- HfO2 (amorphous, 6.7 surface OH per nm²), surface Hf atom (bonded to 7 O, and to Cl of the adsorbate; 3.6 Å below the adsorbate-free surface's top heavy atom) beside intact adsorbed WCl6, coverage 0.84 per nm²: PBEsol ΔSCF on r²SCAN+rVV10 geometries (remark: its lab check passed, but had no case like this; one small patch, and a learned potential made the glass; its calibration, in a metal, may not carry over; at best metastable, as a reacted form is lower; a bond of the surface opens; less sure for a transition metal in a compound) Hf 4f7/2 BE (vs. E_vac of the adsorbate-free surface, one-point calibration to experiment) 20.56 eV
- H_i near the Al2O3/InAs(001) interface with In termination, 0.9 Å into the amorphous Al2O3 from interface 2, the lower cation-terminated (001) face of InAs against Al2O3, bonded to 1 O at charge +1, bonded to 1 Al at charge -1: HSE06 (remark: one site in one model; its depth differs with its charge) net magnetic moment (spin only) in charge state -1 0.00 μB, d_min of the H atom (bond to Al, q = -1) 1.648 Å, IAO charge on the hydrogen atom (q = -1) -0.28 e
- a single Si adatom on monolayer h-BN: PBEsol (remark: the same calculation in r2SCAN+rVV10 missed its lab check on barriers) lowest-barrier direction's hop activation energy 0.573 eV
- hydroxylated (101) face of α-cristobalite (SiO2) bearing 4.9 Q³ silanols per nm², etch step (*O)TiF3 + H2O(g) → *OH + TiF3(OH)(g) (H2O breaking the last Ti-O back bond; once the site has reacted with 2 HF; Ti in place of the reacting Si atom; the site also has a dative bond to *OH), 1.63 nm² cell: HSE06-D3(BJ)//r²SCAN+rVV10 (remark: r2SCAN+rVV10 missed its lab check on barriers; a higher saddle may lie on the way; the saddle covers only a later part of the step) E_a (from the adsorbed state) 0.95 eV, ΔE_TS vs. isolated reactants 0.38 eV, overall activation energy (maximum energy rise from any state to any later state, desorption included) 1.34 eV
- bare (10-10)-oriented GaN surface, ordered monolayer of the sulfonic acid C4H10O3S (R-SO3H → RSO3* + H*, R = butyl, H* on a surface anion), 4.06 molecules per nm², 2 per cell: rev-vdW-DF2 (remark: this kind of calculation missed its lab check) z_max(molecules) − z_max(uncoated surface), excluding H atoms 7.2 Å
- elementary step Si3H8* → SiH3SiH2SiH2* + H* at the Si/Ti-terminated (0001) surface of Ti5Si3: rev-vdW-DF2 (remark: not checked against measurements; the program warned about an electronic state; an adsorbate has partly split) reaction energy for separately adsorbed reactants and products -1.97 eV
- reaction Rh(C2H4)2(Cp)* → Rh(C2H4)(Cp)* + C2H4* on Rh(211) precovered with 11.2 H per nm², 1.78 nm² cell: harmonic transition-state theory on RPBE//rev-vdW-DF2 (remark: an adsorbate's ring lies on the surface, and has nearly left its metal; an adsorbed state may be short-lived; may be too fast, as any rise to the separated fragments isn't counted; further bonds break past the saddle; the reactant is unbound in this method, so this means little) log₁₀ of the forward rate constant k_f (s⁻¹) at 200 °C 12.8, log₁₀ of the forward rate constant k_f (s⁻¹) at 300 °C 12.8, log₁₀ of the forward rate constant k_f (s⁻¹) at 400 °C 12.8
- a bilayer of H-MoSeTe (Te-Mo-Se from the bottom) on H-MoSeTe (Se-Mo-Te from the bottom) with its upper layer shifted 5/12 of the cell's long diagonal from AbA AbA stacking, sites lettered from the bottom, anions in capitals, AbA BcB is at 1/3: r²SCAN+rVV10 (remark: not checked against measurements) energy relative to AbA BcB stacking 8.19 meV per unit cell, interlayer distance between facing atomic planes 3.735 Å, electrostatic potential offset between vacuum plateaus (top minus bottom) -19.0 mV
- cubic AlOs (#221), Zr_Os center: r²SCAN Bader charge on Zr 1.34 e, local magnetic moment on Zr 0 μB, trace of the relaxation volume tensor 9.8 Å³, closest Zr-Al contact 2.77 Å, closest Zr-Os contact 2.92 Å
- dissociation of adsorbed Ir(CH2CHCH2)3 to adsorbed Ir(CH2CHCH2)2 and CH2CHCH2 on the Ir(111) surface with CH3C preadsorbed at a coverage of 3.7 nm⁻², 1.61 nm² cell: RPBE//rev-vdW-DF2 (remark: this method puts whole depositions too far uphill) reaction energy for separately adsorbed reactants and products -1.67 eV
- single B atom adsorbed on Mo(211): r²SCAN+rVV10 (remark: the slab's magnetism may be an artefact) closest Mo separation at the diffusion saddle point (lowest-barrier hop) 2.14 Å, Δz from the clean surface's topmost atom, at the saddle point of the hop with the lowest activation energy 0.84 Å, Bader charge in the transition state (TS) of the easiest hop -0.70 e, absolute Hirshfeld spin moment of the adatom at the saddle point of the easiest hop 0.00 μB
- reaction 3 Cu(s) + Al(CH3)3(g) → Cu3Al(s) + 3/4 C(s) + 9/4 CH4(g): RPBE//rev-vdW-DF2 (remark: this method missed its lab check, putting depositions too far uphill) ΔE_rxn (electronic) -1.89 eV, reaction free energy at 200 °C with each gas at 1 bar -2.24 eV, reaction free energy at 300 °C with each gas at 1 bar -2.31 eV, reaction free energy at 400 °C with each gas at 1 bar -2.38 eV
- alpha-alumina (#167), (Ge_Al–V_O) defect complex, net spin 0 μB at charge +3 and 1 μB at charge +2, in a metastable form at charge +2: HISS (remark: one charge is never the lowest (negative U); the pair isn't bound at some charges; such barriers missed their lab check, and real ones can be far lower) classical barrier to hole trapping by the defect in charge state +2, from configuration-coordinate curves 0.51 eV, Marcus barrier for hole capture in charge state +2 0.49 eV
- rutile GeO2 (P42/mnm), W on Ge's site, charge +1, spin 1/2, about D2h symmetry, nucleus: O with 2 Ge at 1.89 to 1.94 Å and 1 W at 1.94 Å, 1.94 Å from the atom with the most spin, mean of 4 alike: HSE06 N_p↑ − N_p↓ in the atom's PAW sphere -0.008 electrons
- amorphous mixed oxide of indium, gallium and zinc in the atomic proportions 5:1:6, O atom (bonded to 3 In and 1 Ga; 3.36 Å from the defect) at an O vacancy holding one H (charge +1; as H on metal; the missing O was bonded to 3 In; nearest metals In at 2.1 Å, In at 2.3 Å, In at 2.5 Å, Zn at 3.4 Å and In at 3.5 Å): HSE06 on r²SCAN geometries (remark: such values missed their lab check; a learned potential made the glass) ¹⁷O quadrupolar coupling constant C_Q -2.14 MHz
- Si2H6* → SiH3SiH2* + H* on a NiSi(111) slab (Ni/Si-terminated) with a preadsorbed Cp coverage of 1.9 nm⁻², 1.54 nm² cell: rev-vdW-DF2 (remark: not checked against measurements) reaction energy for separately adsorbed reactants and products -1.29 eV
- c-indium oxide, Ga_In center, in its lowest form at each charge: HSE06 (remark: not checked against measurements) formation energy change ΔE_form of the defect in charge state 0 for a -1.5% hydrostatic change in cell volume -137 meV, formation energy change ΔE_form of the defect in charge state 0 for a +1.5% hydrostatic change in cell volume 130 meV, change in defect formation energy at -2% biaxial strain in the (001) plane, most favorable orientation, charge state 0 -185 meV, change in defect formation energy at +2% biaxial strain in the (001) plane, most favorable orientation, charge state 0 177 meV, ΔE_form (-1% strain, uniaxial stress ∥ [110], q = 0, most stable orientation) -41 meV, ΔE_form (+1% strain, uniaxial stress ∥ [110], q = 0, most stable orientation) 21 meV
- amorphous In-Ga-O with In:Ga = 3:1, O vacancy holding two H (charge +2): r²SCAN (remark: not checked against measurements; a learned potential made the glass; without the cell's charged background, about 0.2 eV higher per unit of positive charge; with the core hole its sign may differ; some sites include a lasting rearrangement of the glass) site-averaged initial-state chemical shift of the O 1s binding energy (mean for O up to 4 Å from the defect, OH groups excluded, relative to their own defect-free values, 8 defect sites) 0.18 eV, initial-state ΔE_B(O 1s) (mean for non-hydroxyl O within 4 Å of the defect, referenced to the same atoms in the defect-free cell, lowest of 8 sites) 0.08 eV, initial-state chemical shift of the O 1s binding energy (average for O up to 4 Å from the defect, OH groups excluded, relative to their own defect-free values, upper end of the range over 8 sites) 0.27 eV
- gaseous GeCl3(dmp), name: trichloro(3-dimethylaminopropyl)germane: G0W0@ωB97X-D3(BJ)//ωB97X-D3(BJ) negative of the energy of occupied level 1 relative to vacuum, counted from the highest, degenerate levels grouped 9.3 eV, negative of the energy of occupied level 2 relative to vacuum, counted from the highest, degenerate levels grouped 11.0 eV, negative of the energy of occupied level 3 relative to vacuum, counted from the highest, degenerate levels grouped 11.6 eV, negative of the energy of occupied level 4 relative to vacuum, counted from the highest, degenerate levels grouped 11.9 eV, negative of the energy of occupied level 5 relative to vacuum, counted from the highest, degenerate levels grouped 12.6 eV, negative of the energy of occupied level 6 relative to vacuum, counted from the highest, degenerate levels grouped 13.0 eV
- Ta (Im-3m), Fe migration by the interstitial mechanism: RPBE on r²SCAN geometries (remark: not checked against measurements) solution energy at the highest saddle point, relative to bulk Fe 2.80 eV
- amorphous In-Ga-O with In:Ga = 1:5, Ga atom (bonded to 4 O at 1.84 to 1.91 Å) (the lower in coupling of 2 such), defect-free, quenched sample 8: LAK on r²SCAN geometries (remark: such values missed their lab check; a learned potential made the glass) C_Q(⁷¹Ga) -17.7 MHz
- gas-phase RhH(PF3)4 + CH3 abstraction product complex before separation into Rh(PF3)4 and CH4, doublet: PBE0-D3(BJ)//ωB97X-D3(BJ) (remark: not checked against measurements) enthalpy relative to the separated reactants at 298 K -124.6 kJ mol⁻¹
- reaction FeBr(CO)3(g) → FeBr(CO)2(g) + CO(g): CCSD(T)//ωB97X-D3(BJ) (remark: not checked against measurements; some of this molecule's thresholds have a large triples correction; a ground state's spin is unsure) D_0 1.03 eV
- the reaction MoO2Br2* → MoO2Br* + Br* on Si-terminated tetragonal MoSi2(112) precovered with 4.0 N(CH3)2 per nm², 1.24 nm² cell: harmonic transition-state theory on RPBE//rev-vdW-DF2 (remark: the saddle has no imaginary mode on a rigid slab; the surface itself rearranges; any barrier to entering the layer is left out; may be too fast, as any rise to the separated fragments isn't counted) log10 of the reactive sticking coefficient at 300 °C, neglecting site blocking by the layer -11.5
- amorphous In-Zn-O with In:Zn = 1:5, O atom (bonded to 4 Zn; 2.77 Å from the defect) at interstitial H (charge -1; as H on metal; nearest metals Zn at 1.6 Å, Zn at 1.7 Å, Zn at 2.4 Å, Zn at 2.5 Å and In at 3.1 Å): r²SCAN (remark: such values missed their lab check; a learned potential made the glass; usually not the lowest form at this charge) ¹⁷O quadrupolar coupling constant C_Q 2.57 MHz, electric field gradient asymmetry parameter 0.38
- m-zirconia, Cr_Zr center, charge -1, spin 3/2, about C1 symmetry, nucleus: Zr with 7 O at 2.05 to 2.31 Å, 3.3 Å from the atom with the most spin: r²SCAN on HSE06 geometries (remark: hardly checked against measurements for such a metal; the isotropic part is numerically unsure by about 3 MHz; the isotropic part lacks core polarization; in a test radical the isotropic part was over 25% off the all-electron value) isotropic hyperfine parameter a for zirconium-91 -2.37 MHz
- β-silicon nitride, (B_Si–Si_N) defect complex, charge +1, spin 1/2, on the N site with 3 Si at a mean 1.73 Å, about C1 symmetry, nucleus: N with 1 B at 1.51 Å and 2 Si at 1.74 to 1.75 Å, 2.78 Å from the atom with the most spin: DD-PBE0 on HSE06 geometries isotropic ¹⁴N hfcc 27.1 MHz, ¹⁴N anisotropic hyperfine constant b (A∥ = a + 2b) 6.34 MHz, quadrupolar coupling constant C_Q for nitrogen-14 -1.89 MHz, integrated spin magnetization in the atom's Voronoi volume 0.123 electrons
- amorphous mixed oxide of indium, gallium and zinc in the atomic proportions 5:1:3, O atom (of a hydroxyl; neighbours Zn at 2.02 Å (which has 4 O), Zn at 2.03 Å (4 O), Zn at 2.08 Å (4 O); H at 0.997 Å; 1.0 Å from the defect) at interstitial H (charge +1; as a hydroxyl; nearest metals Zn at 2.3 Å, Zn at 2.4 Å, Zn at 2.6 Å, In at 2.8 Å and Zn at 3.0 Å): r²SCAN (remark: not checked against measurements; a learned potential made the glass; without the cell's charged background, about 0.2 eV higher per unit of positive charge; with the core hole its sign may differ) O 1s binding energy shift in the initial-state approximation, relative to the O mean in the pristine film 1.02 eV, ΔE_B(O 1s, initial state) with respect to the same site in the defect-free cell 1.58 eV
- ordered Hf0.5Zr0.5O2 (#7), Rh_Hf center, net spin 0 μB at charge -3 and 1 μB at charge -4, in a metastable form at charge -3: DD-r²SCAN (remark: it has rearranged away from the named sites; a lower electronic state was found; one charge is never the lowest (negative U); the host also self-traps holes; such values missed their lab check) vertical transition energy for radiative hole capture, initial charge state -4 3.49 eV
- amorphous SiO2 between TiN(001) electrodes with 1.7 more O per nm², added O atom (bonded to 5 Ti at 2.12 to 2.29 Å; in the electrode's outer plane) at O on N's site (in the electrode's outer plane) in a stack: r²SCAN (remark: one small model of the interface) oxygen net charge from Bader partitioning of the ground-state density -1.40 e
- Si(100)-(2×1), with one F on each dimer atom, etch step (*Si)SiF3 + Br(g) → *Si• + SiBrF3(g) (Br• breaking the last Si-Si back bond; once the site has reacted with 2 F2), 1.18 nm² cell: RPBE//r²SCAN+rVV10 (remark: not checked against measurements; its electronic state is in doubt; without the halogen atom's spin-orbit coupling) reaction energy before product desorption, relative to the separated reactants -2.17 eV
- beta-Ga2O3 (C2/m), Mo on Ga's site, charge +1, spin 1, on the Ga site with 6 O at a mean 2.00 Å, about C1 symmetry, nucleus: Mo with 6 O at 1.94 to 2.11 Å, part of the defect and with the most spin: r²SCAN on HSE06 geometries (remark: not checked against measurements) C_Q(⁹⁵Mo) 6.49 MHz